Simulation summary

## 4H-SiC, pair made of a Si antisite on the C site and a vanadium substitutional on Si, 4H polytype, charge 0, spin 1/2, on the quasi-cubic site of C and the quasi-cubic site of Si, about C1 symmetry, nucleus: C with 3 Si at 1.85 to 1.86 Å and 1 V at 1.97 Å, 1.97 Å from the atom with the most spin
HSE06 results
principal ¹³C hyperfine value (smallest in size): -9.58 MHz
principal ¹³C hyperfine value (middle in size): -16.7 MHz
principal ¹³C hyperfine value (largest in size): -17.4 MHz
core-polarization part of the isotropic ¹³C hyperfine coupling: 1.06 MHz